Computed values

methylated amorphous SiO2 (a model of SiOCH), with 2.8 Si-CH3 and 1.4 OH per nm², reaction O-H* + Ru(tmm)(CO)3 → O-Ru(CO)3(tmm·H)* (Ru(tmm)(CO)3 = tricarbonyl(trimethylenemethane)ruthenium) at a full inhibitor layer of (dimethylamino)trimethylsilane (bound by SiMe3(NMe2) + H* → SiC3H9* + C2H7N; 0.7 per nm²), 1.45 nm² cell, gas at 10 Pa
functional: transition-state theory on HSE06-D3(BJ)//r²SCAN+rVV10
remark: not checked against measurements; one patch of a glass that a learned potential made; the product can fall back, so it assumes a further step that takes 1 s; the slab may have a lower form; with estimated vibrations
log10(r_net / s⁻¹) per site at 150 °C, competing reactions neglected: -19.2
log10(r_net / s⁻¹) per site at 250 °C, competing reactions neglected: -18.2
log10(r_net / s⁻¹) per site at 350 °C, competing reactions neglected: -17.5

cubic O3Y2 [No. 206], diffusion of interstitial Ge, path: the lowest for long-range travel, charge 0
functional: PBEsol
remark: a rival form or path lies close; not checked against measurements
volume of migration, defined as +∂Em/∂p: 1.1 Å³
lowest slope of migration energy vs. tensile biaxial strain in the (001) plane among hop orientations: -142 meV/%
maximum ∂Em/∂ε_biax over orientations, (001) plane, tensile strain positive: 137 meV/%
minimum strain derivative of the migration barrier over orientations, uniaxial stress along [110] (tensile strain positive): -85 meV/%
highest change in migration barrier per unit tensile strain over all orientations, uniaxial stress along [110]: 90 meV/%

Te_Se point defect in suspended monolayer InSe
functional: HSE06
remark: the defect holds the carrier little better than the perfect sheet does; such values missed their lab check
charge-state transition level (+1/0) referenced to the VBM: -0.24 eV
charge-state transition level (+1/0) under the CBM: 2.51 eV
absolute (+1/0) transition level (vacuum level = 0): -6.68 eV

amorphous WO3 with an OH density of 4.1 nm⁻², as a model of native W oxide, reaction Ru(dmpd)2 → C14H21Ru* + H* (by C-H scission; Ru(dmpd)2 = bis(2,4-dimethylpentadienyl)ruthenium), 1.46 nm² supercell, gas pressure 10 Pa
functional: transition-state theory on r²SCAN+rVV10
remark: this method missed its lab check on sticking probabilities; a higher saddle may lie on the way; a structure isn't fully relaxed; an unconfirmed saddle; an upper limit; one patch of a glass that a learned potential made; the product can fall back, so it assumes a further step that takes 1 s; with estimated vibrations
log10(r_net / s⁻¹) per site at 150 °C, competing reactions neglected: -19.3
log10(r_net / s⁻¹) per site at 250 °C, competing reactions neglected: -18.3
log10(r_net / s⁻¹) per site at 350 °C, competing reactions neglected: -17.6
log10(r_net / s⁻¹) per site at 450 °C, competing reactions neglected: -17.0

clean InN(0001) with N adatoms, reaction 2 N (adatoms) → N2(g) (desorption of a group V dimer) at two adatoms in neighbouring hollows (bare N and bare N), not counting the cost of moving one adatom there from the 2×2 pattern, 1.30 nm² cell
functional: HSE06-D3(BJ)//r²SCAN+rVV10
remark: not checked against measurements; a spin crossing wasn't calculated; its electronic state is in doubt
activation barrier: 2.12 eV
activation energy of the reverse reaction starting from the adsorbed products: 5.13 eV

the reaction dmap* + O* → CH3N(CH2)CH2CH(CH3)O* + OH* on Ni(111), dmap: 1-dimethylamino-2-propoxide
functional: rev-vdW-DF2
remark: not checked against measurements
energy of reaction with all species adsorbed separately: 0.26 eV

Mo(C2H5)F4* → Mo(C2H4)F4* + H* on Mo(110)
functional: harmonic transition-state theory on r²SCAN+rVV10//rev-vdW-DF2
remark: the same calculation in rev-vdW-DF2 missed its lab check on barriers
base-10 logarithm of the forward reaction rate constant in s⁻¹ at 200 °C: 10.0
base-10 logarithm of the forward reaction rate constant in s⁻¹ at 300 °C: 10.5
base-10 logarithm of the forward reaction rate constant in s⁻¹ at 400 °C: 10.9
log10 of the reverse rate constant in s⁻¹ at 300 °C, per site at unit coverages: 2.1

gas-phase reaction ZrCp2(OiPr)2 → ZrCp2(OH)(OiPr) + propene
functional: ωB97M(2)//PBE0-D3(BJ)
remark: not checked against measurements
reaction enthalpy ΔHr at T = 298 K: 76.4 kJ mol⁻¹

Ru(0001) slab with an ordered (2×2) overlayer of O adatoms in threefold hcp positions (¼ monolayer), surface Ru atom (bonded to 9 Ru, and to Cl of the adsorbate; 1.2 Å below the adsorbate-free surface's top heavy atom) beside intact adsorbed SiMe2Cl2, θ = 0.99 nm⁻²
functional: r²SCAN ΔSCF on r²SCAN+rVV10 geometries
remark: its lab check passed, but had no case like this; at best metastable, as a reacted form is lower
Ru 3d5/2 core-level binding energy (CLBE, Fermi-level reference, aligned to one measured peak): 279.59 eV
EB(Ru 3d5/2) − EB(substrate Ru 3d5/2): -0.40 eV
Ru 3d5/2 CLS in the initial-state approximation, relative to the substrate peak: -0.37 eV
final-state component of the Ru 3d5/2 CLS (referenced to the substrate line): -0.03 eV

solid Ir(C15H27Si)(C6H10) (C15H27Si has SMILES Cc1c(C)c([Si](C)(C)C(C)(C)C)[c-](C)c1C, C6H10 has SMILES C=C(C)C(=C)C), hypothetical molecular crystal built by substitution into the Rh analogue's structure, P-1, 2 f.u. per primitive cell
functional: rev-vdW-DF2
crystal density: 1.606 g/cm3

amorphous In-Zn oxide (In:Zn = 1:1), O atom (bonded to 2 In and 1 Zn at 1.87 to 2.13 Å), defect-free, quenched sample 4
functional: r²SCAN with semicore states
remark: such values missed their lab check; a learned potential made the glass
electric quadrupole coupling constant C_Q of the O-17 nucleus: 3.13 MHz

2-atom Ir cluster on bare C54-TiSi2(001), minimum-energy geometry found, adsorbate–surface reaction allowed
functional: PBEsol
remark: the same calculation in r2SCAN+rVV10 missed its lab check; may include a change of the surface itself; it reacts with the surface, and a lower structure may well be missing; the thin slab distorts; the surface is metastable, as it has a lower form
Eb = [n E_adatom/slab − E_cluster/slab − (n − 1) E_slab]/n: -0.12 eV
excess energy per atom relative to the bulk metal: -0.78 eV
per-atom atomisation energy of the adsorbed cluster into gas-phase atoms, leaving the clean slab: 9.15 eV